## aqueous-phase intermediate of the oxidation of Al(OH)2(H2O)-PH2, an AlP cluster model, at its Al-P bond by Br2, 3 further explicit waters, etchant at 1 mol/L, multistep oxidation; at this point: with the bond whole and no new group other than water on the metal after the oxidant has split
B3LYP-D4/C-PCM results
Al–P_LG distance (LG: leaving group): 2.569 Å

## second TS in the aqueous Al-P bond-breaking reaction between HF and the Al(OH)2(H2O)-PH2 cluster model of AlP, 3 further explicit waters, etchant at 1 mol/L, a path on which the metal first binds the new group; at this point: H transfer
B3LYP-D4/C-PCM results
Al–P_LG distance (LG: leaving group): 2.390 Å
magnitude of the imaginary frequency ν‡: 1175 cm^-1